Formula, Case, Functional, Remark, Result
Zr at a Σ = 13 (510)[001] symmetric tilt GB in body-centred cubic Mo, "Mo-site substitution at the loosest site, GB area per solute 0.76 nm²", r²SCAN, this method missed its lab check, E_seg relative to a substitutional site in bulk Mo (negative if bound) -1.27 eV
rhombohedral perovskite lanthanum aluminate, "aluminum vacancy paired with oxygen-site nitrogen, energetically preferred configuration in each charge state", HSE, "rough, as the host's stress is far from linear; the pair may not be bound; the supercell may bias an open shell's anisotropy; not checked against measurements", "linear strain dependence of the formation energy under in-plane biaxial tension on (001), defect charge -3, Fermi level pinned at the valence band edge -240 meV/%; rate of change of the formation energy with uniaxial-stress tensile strain along [100], q = -3, Fermi energy at the valence band edge, lowest value over orientations -64 meV/%; strain coefficient of the formation energy (tension positive) for uniaxial loading along [100] with free lateral relaxation, most positive over orientations, charge -3, Fermi level at EV -35 meV/%"